Computed values

r²SCAN run on YNdCa2Li2F12(011) surface (Pc) finished: surface energy = 0.7 J m⁻²
r2SCAN+rVV10 run on TlLiBr4(102) surface (P21/c) finished: surface energy = 0.2 J m⁻²
r2SCAN+rVV10 run on HgK2Te2(105) surface (I-42d) finished: surface energy = 0.4 J m⁻²
r²SCAN run on trimanganese silicide(110) surface (Pm-3n) finished: surface energy = 1.6 J m⁻²
r²SCAN run on V3La3Ca2O13(10-12) surface (P63/m) finished: surface energy = 0.8 J m⁻²
r²SCAN run on Sn4Pd3Fe2Ti3Hf(101) surface (P42mc) finished: surface energy = 1.7 J m⁻²
r²SCAN run on SnNi3N(310) surface (Pm-3m), without spin polarization finished: surface energy = 0.8 J m⁻²
r²SCAN run on TiCaN2(101) surface (Pmmn) finished: surface energy = 1.3 J m⁻²
r²SCAN run on Fe7Co3Al10 (P4/mmm), (110) surface finished: surface energy = 2.2 J m⁻²
r2SCAN+rVV10 run on InBiSe2(0001) surface (R-3m) finished: surface energy = 0.3 J m⁻²
r²SCAN run on Nb6Li5O18(1-10) surface (P1) (remark: may be polar) finished: surface energy = 0.9 J m⁻²
r²SCAN run on Ru2Fe2Li2O9(01-12) surface (P3c1) (remark: may be polar) finished: surface energy = 1.3 J m⁻²
r2SCAN+rVV10 run on KNaHgGe (P21/m), (010) surface finished: surface energy = 0.4 J m⁻²
r²SCAN run on Pd4P(10-1) surface (Pm) finished: surface energy = 1.4 J m⁻²
r²SCAN run on Ti2V3H (I-4m2), (110) surface finished: surface energy = 2.1 J m⁻²
r²SCAN run on Ruddlesden–Popper Fe2Sr3O5F2(001) surface finished: surface energy = 0.5 J m⁻²
r2SCAN+rVV10 run on CsEu2F7 (C2/m), (10-1) surface (remark: perhaps lowered by a distortion) finished: surface energy = 0.5 J m⁻²
r²SCAN run on Ta24Os5Au3 (P4/mmm), (111) surface finished: surface energy = 2.8 J m⁻²
r2SCAN+rVV10 run on BiIn2BaSb(01-12) surface (R-3m) finished: surface energy = 0.6 J m⁻²
r²SCAN run on NaZnP (P63/mmc), (0001) surface finished: surface energy = 0.5 J m⁻²
r²SCAN run on A15 triniobium aluminide(210) surface finished: surface energy = 2.2 J m⁻²
r2SCAN+U run on OsFeMn2O6(0001) surface (R3) finished: surface energy = 0.9 J m⁻²
r²SCAN run on Mo3B(011) surface (Cmcm) finished: surface energy = 3.0 J m⁻²
r²SCAN run on Al2SiO5(001) surface (C2/m) finished: surface energy = 0.3 J m⁻²
r²SCAN run on Bi2Ag3Cs3(401) surface (C2/m) (remark: may be polar) finished: surface energy = 0.3 J m⁻²
r²SCAN run on Tl2RuLa5(010) surface (Pbam) finished: surface energy = 0.8 J m⁻²
r²SCAN run on Rb2TlBi2F10 (Pmmm), (101) surface finished: surface energy = 0.2 J m⁻²
r²SCAN run on BeNa2B2O5(100) surface (P21) finished: surface energy = 0.1 J m⁻²
r²SCAN run on ordered Na0.125Li0.875I(311) surface (Fm-3m) finished: surface energy = 0.2 J m⁻²
r²SCAN run on TiHfLa3LiO9(10-12) surface (P3c1) finished: surface energy = 1.1 J m⁻²
r2SCAN+rVV10 run on BeGeSb2(110) surface (I-42d) finished: surface energy = 0.9 J m⁻²
r²SCAN run on Ca2MnAlSi2 (P-3m1), (10-12) surface finished: surface energy = 0.7 J m⁻²